| crystal | symmetry | case | method | result |
|---|---|---|---|---|
| 4H-Ag | P63/mmc | - | r2SCAN | λep⟨(ħω)²⟩ 26.5 meV²; Allen-Dynes logarithmic average frequency ωln (r2SCAN, any SOC correction included) 11.9 meV |
| CuAl₃P₂Se₂ | P4̄m2, no. 115 | - | r2SCAN | compression modulus 81 GPa |
| Cu₃SiS₄ | I4̄2m, no. 121 | - | r2SCAN | total magnetic moment per atom 0.00 μB per atom |
| L12 MgAg3 | Pm-3m | (110) surface | r2SCAN | surface energy per unit area 1.09 J m-2 |